Simulation summary

## KLaTe2 (0001)/Nb2O5 (100)
r2SCAN+rVV10 with HSE06 band edges results
VBM of KLaTe2 relative to Nb2O5: 4.03 eV
CBM of KLaTe2 relative to Nb2O5: 1.88 eV